Q: What does HSE give for Y2ScTi3Pt3 (Amm2) (remark: doubtful: it includes the strain energy of another functional's geometry)?
A: The energy of mixing from ScTiPt and YTiPt in the P-62m structure is 4.217 meV/atom.